{"compound": "amorphous In-Ga-Zn-O (In:Ga:Zn = 4:2:3)", "system": "In atom (bonded to 6 O at 2.13 to 2.30 Å), defect-free, quenched sample 4", "method": "LAK on r2SCAN geometries", "remark": "such values missed their lab check, which had only other elements; a learned potential made the glass", "quadrupole coupling C_Q of ¹¹⁵In [MHz]": -182}